Calculated properties

hexagonal MnCoGe in P63/mmc, +3% uniaxial strain along [11-20] by PBEsol+DMFT => largest screened d-shell local moment in the paramagnetic phase 3.169 Bohr magnetons, largest instantaneous d-shell magnetic moment 3.405 Bohr magnetons
CoPt8 in I4/mmm by PBEsol+DMFT => largest screened d-shell local moment in the paramagnetic phase 1.803 Bohr magnetons, largest instantaneous d-shell magnetic moment 2.008 Bohr magnetons
VPd2Pt in P4/mmm, (100) biaxial strain, ε∥ = -2.4%, ε⊥ = 0 by PBEsol+DMFT => largest screened d-shell local moment in the paramagnetic phase 1.341 Bohr magnetons, largest instantaneous d-shell magnetic moment 2.225 Bohr magnetons, ratio of the quasiparticle effective mass to the band mass 2.139
Ta2Ti in I4/mmm by PBEsol+DMFT => largest screened d-shell local moment in the paramagnetic phase 0.252 Bohr magnetons, largest instantaneous d-shell magnetic moment 1.630 Bohr magnetons, ratio of the quasiparticle effective mass to the band mass 1.091
Mn2CoGe in F-43m by PBEsol+DMFT => largest screened d-shell local moment in the paramagnetic phase 3.326 Bohr magnetons, largest instantaneous d-shell magnetic moment 3.528 Bohr magnetons
MoAgGa2 in P4/mmm by PBEsol+DMFT => largest screened d-shell local moment in the paramagnetic phase 0.244 Bohr magnetons, largest instantaneous d-shell magnetic moment 1.778 Bohr magnetons, ratio of the quasiparticle effective mass to the band mass 1.176
Rb2MnI5Br in I4mm by PBEsol+DMFT => largest screened d-shell local moment in the paramagnetic phase 3.743 Bohr magnetons, largest instantaneous d-shell magnetic moment 3.912 Bohr magnetons
TiAuAl in P-62m by PBEsol+DMFT => largest screened d-shell local moment in the paramagnetic phase 0.391 Bohr magnetons, largest instantaneous d-shell magnetic moment 1.696 Bohr magnetons, ratio of the quasiparticle effective mass to the band mass 1.325
Zn2TiSnO6 in R3 by PBEsol+DMFT => largest screened d-shell local moment in the paramagnetic phase 0.000 Bohr magnetons, largest instantaneous d-shell magnetic moment 1.160 Bohr magnetons
Pt2Mo-type VNi2, biaxially strained by -1.6% in the (010) plane by PBEsol+DMFT => largest screened d-shell local moment in the paramagnetic phase 0.205 Bohr magnetons, largest instantaneous d-shell magnetic moment 1.891 Bohr magnetons, ratio of the quasiparticle effective mass to the band mass 1.388
Co2GaAl in P4/mmm by PBEsol+DMFT => largest screened d-shell local moment in the paramagnetic phase 0.170 Bohr magnetons, largest instantaneous d-shell magnetic moment 1.345 Bohr magnetons, ratio of the quasiparticle effective mass to the band mass 1.442
MoS3 (molybdenum(VI) sulfide) in Imma, biaxially strained by -2% in the (001) plane by PBEsol+DMFT => largest screened d-shell local moment in the paramagnetic phase 0.422 Bohr magnetons, largest instantaneous d-shell magnetic moment 1.811 Bohr magnetons, ratio of the quasiparticle effective mass to the band mass 1.310
VNi in P4/mmm by PBEsol+DMFT => largest screened d-shell local moment in the paramagnetic phase 0.227 Bohr magnetons, largest instantaneous d-shell magnetic moment 1.907 Bohr magnetons, ratio of the quasiparticle effective mass to the band mass 1.392
Fe5NiGa2 in I4/mmm, (100) biaxial strain, ε∥ = -3%, ε⊥ = 0 by PBEsol+DMFT => largest screened d-shell local moment in the paramagnetic phase 1.688 Bohr magnetons, largest instantaneous d-shell magnetic moment 2.267 Bohr magnetons
YCo2SiP in I4mm by PBEsol+DMFT => largest screened d-shell local moment in the paramagnetic phase 0.304 Bohr magnetons, largest instantaneous d-shell magnetic moment 1.383 Bohr magnetons, ratio of the quasiparticle effective mass to the band mass 1.547
AgPdO2 in Pmmm by PBEsol+DMFT => largest screened d-shell local moment in the paramagnetic phase 0.035 Bohr magnetons, largest instantaneous d-shell magnetic moment 0.869 Bohr magnetons, ratio of the quasiparticle effective mass to the band mass 1.017